Calculated properties

| compound | symmetry | case | method | remark | result |
|---|---|---|---|---|---|
| the reaction Al(C2H5)2(Cp)* → Al(C2H5)2* + (Cp)* on Al-terminated NiAl(100) | - | - | harmonic transition-state theory on RPBE//rev-vdW-DF2 | an adsorbate's ring lies on the surface, and has nearly left its metal; no saddle was found on the path | log₁₀ of the forward rate constant kf (s⁻¹) at 200 °C 13.0; log₁₀ of the forward rate constant kf (s⁻¹) at 300 °C 13.1; log₁₀ of the forward rate constant kf (s⁻¹) at 400 °C 13.1 |
| monoclinic zirconium(IV) oxide | P21/c | Y_Zr–N_O pair, charge +1, spin 1/2, on the O site with 3 Zr at a mean 2.09 Å, about C1 symmetry, nucleus: O with 3 Zr at 2.07 to 2.12 Å, 2.71 Å from the atom with the most spin | r²SCAN on HSE06 geometries | - | ¹⁷O quadrupolar coupling constant CQ -0.85 MHz; integrated spin magnetization in the atom's Voronoi volume 0.030 electrons |
| bixbyite diindium trioxide | Ia-3 | Sn_In–Mg_In pair, charge +1, spin 1/2, on the In site with 6 O at a mean 2.18 Å and the In site with 6 O at a mean 2.19 Å, about C1 symmetry, nucleus: Sn with 6 O at 2.06 to 2.10 Å, part of the defect, 5.13 Å from the atom with the most spin | r²SCAN on HSE06 geometries | - | integrated spin magnetization in the atom's Voronoi volume 0.000 electrons |
| C on Ga's site with added H near the interface of Al2O3 on GaN(0001) | - | 3.3 Å into the GaN from interface 1, the Ga face, (0001), of GaN against Al2O3 | HISS | one site in one model; the passivant doesn't stay bonded at the defect; not checked against measurements | binding energy of H relative to a free H atom (positive if bound), charge state +2 before and after binding 4.63 eV; binding energy of H relative to a free H atom (positive if bound), charge state +1 before and after binding 2.88 eV; hydrogen binding energy referenced to the isolated atom (Fermi energy at the center of the GaN bandgap, positive if favorable) 3.53 eV |
| wurtzite zinc monoxide | - | N_O–Cu_Zn pair, charge -1, spin 1/2, about C3v symmetry, nucleus: Cu with 1 N at 1.87 Å and 3 O at 2.04 Å, part of the defect and with the most spin | r²SCAN on HSE06 geometries | transition-metal guests' couplings missed their lab check; much of the isotropic part may be the PAW potential's error; the orbital term is left out, and may be large | ⁶³Cu isotropic hyperfine constant 60.7 MHz |
| the reaction N2H4* → NH2NH* + H* on Ru(0001) precovered with 5.9 Cl per nm² | - | 1.02 nm² cell | harmonic transition-state theory on RPBE//rev-vdW-DF2 | any barrier to entering the layer is left out | log10 of the reactive sticking probability at 300 °C, assuming no blocking by the layer -6.6 |
| surface reaction Ti(CH3)Cl3_ads → Ti(CH2)Cl3_ads + H_ads on C54-type TiSi2(131) terminated by both Si and Ti atoms (axis convention a < b < c) | - | - | rev-vdW-DF2 | this method puts whole depositions too far uphill | ΔE_rxn (species adsorbed separately) -0.29 eV |
| bare monoclinic WO3(001) substrate | - | ordered monolayer of the thiol C11H25NS (R-SH → RS* + H*, R = 11-aminoundecyl, H* on a surface anion), 1.84 molecules per nm², 1 per cell | BEEF-vdW on rev-vdW-DF2 geometries | not checked against measurements; protons moved, so the layer isn't quite the equation's product | reaction energy per molecule relative to the uncoated surface and gas-phase molecules (negative = favorable) -1.27 eV |
| diamond cubic Si | Fd-3m | Au on Si's site next to Ga on Si's site, charge 0, spin 1, about C3v symmetry, nucleus: Si with 4 Si at 2.36 to 2.37 Å, 5.82 Å from the atom with the most spin, mean of 3 alike | PBEsol on HSE06 geometries | the ground state is unsure | integrated spin magnetization in the atom's Voronoi volume 0.019 electrons |
| the aqueous cleavage of the Ge-Ge bond of Ge(OGeH3)3-GeH3 (a cluster model of germanium under its native oxide) by F⁻ | - | 3 further explicit waters, etchant at 1 mol/L, associative path | PBE0-D3(BJ)/SMD//B3LYP-D4 | this method missed its lab check; rough, as its top isn't a saddle; ωB97M-V's barriers for Ge and SiGe are far above those from measured etch rates | free energy of activation ΔG_act (25 °C, max. rise from reactants or any prior minimum) 140.4 kJ mol⁻¹; per-bond log10 TST rate (rate in s⁻¹) for 1 M etchant at T = 25 °C -11.8 |
| zinc-blende SiGe | F-43m | Au on Si's site, an ordered alloy, charge 0, spin 1/2, about Cs symmetry, nucleus: Si with 4 Ge at 2.40 to 2.42 Å, 4.5 Å from the atom with the most spin, mean of 2 alike | r²SCAN on HSE06 geometries | not the lowest state that a search found; the ground state is unsure; sensitive to the k-mesh | integrated spin magnetization in the atom's Voronoi volume 0.011 electrons |
| bare Ir(111) | - | C atom (bonded to 3 C) of intact adsorbed (1,5-cyclooctadiene)(ethylcyclopentadienyl)iridium, coverage 0.63 per nm² | r²SCAN on r²SCAN+rVV10 geometries | partly dissociated, with a bond stretched by over 18%; a charge-transfer final state, so the main line may lie higher | Bader charge of C with the core hole (hole charge included) -1.19 e; Bader electron gain ΔN of the adsorbate in response to core ionization (overestimates the transferred charge) 0.87 |